Simulation summary

The S–N complex (S_C–N_i) in 4H-SiC (in its lowest form at each charge) was studied in DD-r2SCAN (remark: not checked against measurements), where its relaxation volume ΔV_rel of the +1 charge state, Fermi energy at the valence band edge equals 19.2 Å³, its relaxation volume ΔV_rel of the +1 charge state, Fermi energy at the conduction band edge equals 19.7 Å³, its ∂E^f/∂ε_biax, (001) plane, tensile ε > 0, q = +1, EF = VBM equals -714 meV/%, its dE_f/dε for uniaxial stress ∥ [100] (ε > 0 in tension, q = +1, EF = E_VBM, min. over orientations) equals -374 meV/% and its maximum strain derivative of the defect formation energy over orientations, uniaxial tension along [100], charge state +1, Fermi level at the VBM equals -124 meV/%.